{"formula": "BiCa2MnO6", "sg": "C2/m", "xc": "PBEsol", "remark": "not the ground state", "longitudinal sound velocity vl (polycrystalline) [km/s]": 5.582, "transverse elastic wave velocity in the polycrystal [km/s]": 2.317, "ΘD (elastic) [K]": 338.2}
{"formula": "MgZnAl4O8", "sg": "R3m", "case": "neutral Zn vacancy, 56-atom cell, from the pure elements", "xc": "PET-OMat-S (machine-learned potential)", "defect formation energy [eV]": 4.59}